formula	symmetry	theory	result
tetragonal Mg2SnSiN4	No. 82	PBEsol	electron effective mass m* 0.26 m_0
B2 HfOs	-	PW91	density of electronic states g(E) within roughly 0.2 eV on either side of the Fermi level 0.147 states/eV per atom